Calculated properties

We ran DFT (r2SCAN) on Y2PbO5 (Pbam) and found that its conduction-band density-of-states effective mass is 0.33 m0, its effective conduction band density of states (300 K) is 4.8e+18 cm⁻³, its energy separation between the two lowest conduction bands is 1.64 eV, its m_h* is 3.3 m0, its density of states effective mass of holes is 5.4 m0 and its effective density of states at the valence band edge at 300 K is 3.1e+20 cm⁻³. When Ag2RhCa8 (C2/m) is calculated with DFT (r2SCAN), the imaginary part of the interband dielectric function at 0.5 eV is 70, the imaginary part of the interband dielectric function at 0.75 eV is 39, the imaginary part of the interband dielectric function at 1 eV is 24, the imaginary part of the interband dielectric function at 1.25 eV is 16, the imaginary part of the interband dielectric function at 1.5 eV is 12 and the imaginary part of the interband dielectric function at 2 eV is 8.1.